Computed values

PBEsol ΔSCF on r2SCAN+rVV10 geometries predicts that a surface Ru atom (bonded to H and 9 Ru, and to Si of the adsorbate; 0.1 Å above the adsorbate-free surface's top heavy atom; one of 2 alike) beside reacted SiH3(NEt2) (split into C4H10NSi (on Ru) and 3 × H (on Ru)) on clean Ru(0001) (surface coverage 0.99 nm⁻²) (remark: its lab check passed, but had no case like this; other products may be lower) has a binding energy of the Ru 3d5/2 photoemission line (zero at the Fermi level, calibrated using one measured line) of 279.63 eV and an EB(Ru 3d5/2) − EB(substrate Ru 3d5/2) of -0.37 eV.

r2SCAN ΔSCF on r2SCAN+rVV10 geometries gives a surface Ru atom (bonded to H, 6 Al and 4 Ru; level with the adsorbate-free surface's top heavy atom) beside intact adsorbed HfCp(NMe2)3 on clean (110) surface of RuAl (surface coverage 1.00 nm⁻²) (remark: its lab check passed, but had no case like this; partly dissociated, with a bond stretched by over 18%; its calibration, in a metal, may not carry over; at best metastable, as a reacted form is lower) a binding energy of the Ru 3d5/2 photoemission line (zero at the Fermi level, calibrated using one measured line) of 278.51 eV.

HSE06 ΔSCF on r2SCAN+rVV10 geometries gives a Ru atom (in C8H10O2Ru; bonded to 6 C, and to N of the surface) of the adsorbed product of the step Ru(dmbd)(CO)3 → Ru(dmbd)(CO)2* + CO (dmbd = 2,3-dimethylbutadiene) on NH2/NH-terminated β-Si3N4(0001) with 6.0 NH2 nm⁻² and 6.0 NH nm⁻² (surface coverage 0.67 nm⁻²) (remark: its lab check passed, but had no case like this; its calibration, in a metal, may not carry over; the product may have lower forms; less sure for a transition metal in a compound) a Ru 3d5/2 BE (vs. E_vac of the adsorbate-free surface, one-point calibration to experiment) of 284.90 eV.